DFT results

* Hg5H2ClF2 (C2/m, no. 12): r²SCAN+rVV10 theoretical band gap 0.00 eV